Calculations on Al(N(CH3)2)(C2H5)* → Al(C2H5)* + N(CH3)2* on the Al-terminated Al3Ti(110) surface with rev-vdW-DF2 (remark: this method puts whole depositions too far uphill) yield a reaction energy for separately adsorbed reactants and products of 0.25 eV.
Calculations on the reaction SiCl2(g) → SiCl2* (addition to dangling bonds; the Si atom bridges the two sites) at two bonded surface atoms (bare Ge and bare Ge) on otherwise H-terminated Ge(110) (slab model with a 1.36 nm² lateral cell) with r2SCAN+rVV10 (remark: this method missed its lab check on barriers; no saddle was found) yield an activation energy from the start of the reaction path of 0.00 eV.
With r2SCAN ΔSCF on r2SCAN+rVV10 geometries, we obtain for a Pt atom (bonded to 4 C, and to 2 Si of the surface) of intact adsorbed Pt(MeCp)Me3 on bare (001) surface of C54-TiSi2 (adsorbate coverage of 0.64 per nm²) (remark: its lab check passed, but had no case like this; the thin slab distorts; the surface is metastable, as it has a lower form; partly dissociated, with a bond stretched by over 18%; its calibration, in a metal, may not carry over; at best metastable, as a reacted form is lower; less sure for a transition metal in a compound) a Pt 4f7/2 core-level binding energy relative to EF (calibrated against one experimental peak) of 73.17 eV.
With RPBE//rev-vdW-DF2, we obtain for NO adsorbed on Mo(111) (remark: the same calculation in rev-vdW-DF2 missed its lab check on binding energies) an adsorption free energy in the harmonic approximation at 200 °C and 10 Pa of -1.46 eV, an adsorption free energy in the harmonic approximation at 300 °C and 10 Pa of -1.20 eV and an adsorption free energy in the harmonic approximation at 400 °C and 10 Pa of -0.95 eV.
With ωB97M-V/SMD//B3LYP-D4, we obtain for the aqueous reaction H3PO4 + Al(OH)2(OAl(OH)2(H2O))(H2O) → P(O)(OH)2(OAl(OH)2(H2O)) + Al(OH)3(H2O) (undissociated molecules at 1 mol/L in pure water, no explicit solvent) (remark: checked against only a few measurements) a G(products) − G(reactants) at 25 °C of -2.0 kJ mol⁻¹ and a ΔE_rxn (electronic) of -0.4 kJ mol⁻¹.
With DFT (PBEsol), we obtain for amorphous NiSi (melt-quenched) (remark: a learned potential made the glass) a shortest Ni–Ni nearest-neighbor distance of 2.37 Å, a minimum Ni–Si nearest-neighbour separation of 2.15 Å and a shortest Si–Si nearest-neighbor distance of 2.30 Å.
With r2SCAN-D4//ωB97X-D3(BJ), we obtain for the gas-phase dissociative ionization e⁻ + ZnMe(tBu) → ZnMe + tBu⁺ + 2 e⁻ (remark: not checked against measurements) a thermochemical reaction threshold ΔE(0 K) of 9.07 eV.
With DFT (PBEsol), we obtain for tetragonal (P42/nmc) HfO2 doped with 6.25 at.% Ti (cation basis) (0% biaxial strain relative to the polar phase's (111) plane, lowest-energy orientation for this phase, one Hf30Ti2O64 SQS cell) (remark: not checked against measurements; the tetragonal cell is distorted, and is tetragonal only on average) a shortest axis of the pseudocubic unit cell of 5.048 Å, an intermediate axis length of the pseudocubic unit cell of 5.055 Å and a longest pseudocubic lattice parameter of 5.194 Å.
With HSE06 on r2SCAN geometries, we obtain for an O atom (bonded to 2 In, 1 Ga and 1 Zn; 3.57 Å from the defect) at an O vacancy holding two H (charge +2; as one H on metal and a hydroxyl; the missing O was bonded to 1 In, 1 Ga and 2 Zn; nearest metals Ga at 1.8 Å, Zn at 2.1 Å, In at 2.3 Å, Zn at 2.5 Å and Zn at 3.3 Å) in amorphous InGaZnO4 cooled from the melt at 270 K/ps (remark: such values missed their lab check; a learned potential made the glass) a C_Q(¹⁷O) of 2.56 MHz.
With LAK on r2SCAN geometries, we obtain for InP (F-43m) with Si replacing 1.56% of the In atoms (3.1×10²⁰ cm⁻³) (periodically repeated neutral impurity, at the pure host's r2SCAN+rVV10 lattice constants, SOC not included) (remark: not checked against measurements) a theoretical undoped host band gap of 1.599 eV.
Calculations on AlCl3 adsorbed on hydroxylated monoclinic ZrO2(-111), with 2.3 terminal OH, 2.3 bridging OH and 2.3 H2O per nm² (coverage 0.75 per nm², intact) with r2SCAN+rVV10 (remark: distant slab atoms move, so it may depend on the cell's size; a bond of the surface opens) yield a shortest Cl_ads–Zr_surf bond distance of 2.71 Å, a shortest Al_ads–O_surf bond distance of 1.83 Å, a shortest H-bond distance r(H···Cl), surface O-H donor of 2.35 Å and a largest Al-Cl bond length change upon adsorption of 0.217 Å.
With RPBE on rescaled r2SCAN geometries, we obtain for a substrate-free layer, 0.54 nm thick, parallel to the (100) plane of Cu (space group Fm-3m) (3 monolayers) (remark: not checked against measurements) a per-atom excess energy E_exc vs. bulk (0 K) of 0.347 eV per atom and an excess energy per unit nominal surface area at 0 K of 1.23 J/m2.